First-principles data

monoclinic Sr2YScPd4Zn4 in C2/m, monoclinic by HSE06 → average volume per atom 22.0 Å³/atom
tetragonal MgZnCu2N in P4/mmm, tetragonal by PBEsol → formation energy from the elements 0.27 eV per atom
CsCoS2 in R3m by HSE06 → lowest optical-branch frequency at the BZ center (negative for an imaginary mode) 73.76 cm-1
monoclinic C22H14N2O2S in C2/c, monoclinic, under biaxial strain of +1.6% in the (100) plane, other dimensions fixed by rVV10 (remark: doubtful) → directional harmonic mean hole mass ⟨1/m_h*⟩⁻¹ 6.807 m₀
orthorhombic SrCaCuO2F2 in Cmcm, orthorhombic by r2SCAN → formation energy from the elements -2.91 eV per atom
hexagonal YPd2Al3 in P6/mmm, hexagonal, in the UPd2Al3 lattice by optB88-vdW+SOC → density of states N(E) averaged over approximately E_F ± 0.2 eV 0.420 states/eV per atom
C3H12AlN in R3m, on the lattice of C3H12GaN by MVS (remark: doubtful) → directional harmonic mean hole mass ⟨1/m_h*⟩⁻¹ 3.399 m₀
hexagonal Zr6VSb2 in P-62m, hexagonal by PBEsol → density of states N(E) averaged over approximately E_F ± 0.2 eV 0.771 states/eV per atom, polycrystalline shear modulus in the Voigt-Reuss-Hill approximation 51.31 GPa, aggregate Young's modulus Y (VRH) 134.2 GPa, elastic tensor component C11 182.7 GPa, elastic tensor component C12 106.2 GPa, elastic tensor component C13 82.49 GPa
Lu2C2N4O in C2/c by HSE12 → computed band gap 5.34 eV
Y6CSb2S3 in C2/m by PBEsol → density of states N(E) averaged over approximately E_F ± 0.4 eV 0.308 states/eV per atom
Pb2SnTi3O9 in P4/mmm, at 6 GPa by MACE-MPA-0 (machine-learned potential) → average volume per atom 12.1 Å³/atom
monoclinic Mo2GaC in C2/m, monoclinic by MACE-MPA-0 (machine-learned potential) → formation energy from the elements -0.11 eV per atom
CdGa4Sb4S in R3m, +0.8% uniaxial strain along [11-20] by WC → strain energy 0.385 meV per atom, uniaxial stress (tension positive) 0.560 GPa
tetragonal MnCu4ZnAlGa in P4/mmm, tetragonal by PBEsol → net magnetic moment μ 0.40 μB/atom
trigonal Mg3Hg3S4Te2 in P3m1, trigonal by MACE-MPA-0 (machine-learned potential) → elastic tensor component C44 12.24 GPa, Poisson's ratio ν_H in the Hill approximation 0.361, longitudinal sound velocity v_l (polycrystalline) 3.434 km/s, v_t (polycrystal) 1.602 km/s, Θ_D (elastic) 176.2 K
trigonal Sb3AlN2As2 in P3m1, trigonal by PBEsol → formation energy from the elements 0.05 eV per atom
tetragonal IrGa4Al in I4/mcm, tetragonal by PET-MAD-S 1.6 (machine-learned potential) (remark: without LO-TO splitting) → highest phonon wavenumber at q = 0 (without LO–TO splitting) 443 cm-1
monoclinic Mg2ScMoO6 in C2/m, monoclinic by r2SCAN → maximum local spin moment 0.852 Bohr magnetons
monoclinic silver(I) carbonate by LDA (remark: doubtful: it includes the strain energy of another functional's geometry) → formation energy from the elements -0.92 eV per atom; vs experiment: formation enthalpy -506 kJ/mol (monoclinic, 298 K)
rhombohedral In2PbMgCl6 in R-3, rhombohedral by HSE06+BSE → RI at 589 nm (incl. excitons) 2.282
tetragonal MnFe2Ni in P4/mmm, tetragonal by LDA (remark: doubtful) → density of states N(E) averaged over approximately E_F ± 0.2 eV 1.246 states/eV per atom, ⟨v_F⟩ 2.917 10⁵ m/s, spin polarization near the Fermi level -1.02 %, maximum local spin moment 1.387 Bohr magnetons, magnetocrystalline anisotropy per atom (positive favours an easy axis over an easy plane) 0.046 meV per atom, magnetocrystalline anisotropy energy density (positive for an easy axis) 0.736 MJ/m³
cubic Mn2CuGa in F-43m, cubic by MVS → net magnetic moment μ 0.07 μB/atom
trigonal V4SeTe7 in P3m1, trigonal by vdW-DF2 → average volume per atom 29.8 Å³/atom
cubic MgZnPt6 in Fm-3m, cubic, -1.6% (111) biaxial strain by BEEF-vdW → density of states N(E) averaged over approximately E_F ± 0.2 eV 0.950 states/eV per atom, strain energy 8.545 meV per atom, avg. in-plane stress (+ = tension) -5.757 GPa
triclinic C6H12S2 in P-1, triclinic by r2SCAN (remark: doubtful: it includes the strain energy of another functional's geometry) → formation energy from the elements -0.16 eV per atom
Pb2Mo2NO5 in P4/mmm by PBEsol → bulk modulus B_0 209 GPa
monoclinic RbGdSeS in P2/m, monoclinic by r2SCAN → bulk modulus B_0 41 GPa
tetragonal SnTiO3 in I4/m, tetragonal by r2SCAN → directional harmonic mean hole mass ⟨1/m_h*⟩⁻¹ 0.782 m₀
orthorhombic strontium orthogermanate in Cmce, orthorhombic, in the Sr2SnO4 lattice by HSE06 → computed band gap 3.55 eV
orthorhombic Fe3MnPtNi7 in Pmmm, orthorhombic by SevenNet-0 (machine-learned potential) → polycrystalline shear modulus in the Voigt-Reuss-Hill approximation 51.31 GPa, aggregate Young's modulus Y (VRH) 138.6 GPa, Poisson's ratio ν_H in the Hill approximation 0.351, longitudinal sound velocity v_l (polycrystalline) 4.762 km/s, v_t (polycrystal) 2.283 km/s, Θ_D (elastic) 337.2 K
monoclinic InGa3Al4As8 in C2, monoclinic, 1.5 GPa by r2SCANh → computed minimum vertical band gap 1.805 eV
hexagonal Mn4C2PSe in P-6m2, hexagonal by r2SCAN → elastic tensor component C13 75.96 GPa, elastic tensor component C33 236.4 GPa, elastic tensor component C44 75.14 GPa, maximum local spin moment 2.919 Bohr magnetons, Poisson's ratio ν_H in the Hill approximation 0.241, longitudinal sound velocity v_l (polycrystalline) 5.870 km/s